DFT results

HSE06 predicts that VO(SO4) (vanadyl sulfate) (space group P-1, triclinic) has a calculated band gap of 1.7 eV. HSE06 predicts that C16H16BFeP (space group P-1, triclinic) has a calculated band gap of 4.3 eV. HSE06 gives Na3PS3 (space group P213, cubic) a calculated band gap of 3.4 eV. HSE06 gives Pu3O5N (space group C2/c, monoclinic) a calculated band gap of 0.7 eV. r²SCAN predicts that Y6Ni13Al4 (space group Im-3m, cubic) has a calculated band gap of 0.0 eV. HSE06 predicts that CrU2S6 (space group P21/c, monoclinic) has a calculated band gap of 0.0 eV. r²SCAN gives FrLiBeF4 (space group P21/c, monoclinic) a calculated band gap of 7.4 eV. HSE06 gives Li4PbTiO6 (space group C2, monoclinic) a calculated band gap of 3.7 eV.